Compound & System & Theory & Remark & Migration energy barrier to a distance of 10 Å, referenced to the lowest site [eV] \\
\hline
an extra Ru atom in amorphous CaMgSi2O6 & charge +2, mean over cells & HSE06 on r2SCAN geometries & not checked against measurements; a learned potential made the glass; a lower path may be missing & 2.67 \\